ZB indium phosphide, arsenic at the indium position (AsIn), q = +1, 1 unpaired spin, defect density 1e20 cm⁻³, without phonon-carrier scattering
functional: r2SCAN + T-matrix and Boltzmann transport
remark: this method missed its lab check on dopants that give free carriers; the defect's scattering is probably a little low; leaves out scattering by the defect's spin or reorientation
κ$_{L}$ reduction at 300 K: 70 %
defect-induced thermal resistivity at 300 K: 36 m K/kW

zinc-blende gallium antimonide, tantalum at the gallium position (TaGa), charge state 0, 2 unpaired spins, defect concentration 1e20 cm⁻³
functional: PBEsol (partly with r2SCAN force constants) + T-matrix and Boltzmann transport
remark: the same calculation in r2SCAN missed its lab check; leaves out scattering by the defect's spin or reorientation; the host's gap nearly or wholly closes in this functional; sensitive to a small gap between the defect's levels
κ$_{L}$ reduction at 300 K: 53 %
defect-induced thermal resistivity at 300 K: 37 m K/kW

baddeleyite (zirconia), vacancy on the Zr sublattice, charge state -4, free-carrier scattering neglected, defect concentration 1 × 10²⁰ cm⁻³, directionally averaged
functional: HSE06 (partly with r2SCAN force constants) + T-matrix and Boltzmann transport
remark: the same calculation in r2SCAN missed its lab check on dopants that give free carriers; the defect's scattering is probably a little low; the change in the bonds probably reaches beyond the atoms calculated; the host's anharmonic force constants fit less well than usual; a lower structure may have been missed; this charge state may not be the stable one
κ$_{L}$ reduction at 300 K: 31 %
defect-induced thermal resistivity at 300 K: 42 m K/kW

zinc-blende gallium arsenide (space group F$\bar{4}$3m), titanium at the gallium position (TiGa), q = -1, S = 2/2, without phonon–carrier scattering, n$_{def}$ = 1×10²⁰ cm⁻³
functional: r2SCAN + T-matrix and Boltzmann transport
remark: this method missed its lab check on dopants that give free carriers; the defect's scattering is probably a little low; leaves out scattering by the defect's spin or reorientation
κ$_{L}$ reduction at 300 K: 31 %
defect-induced thermal resistivity at 300 K: 11 m K/kW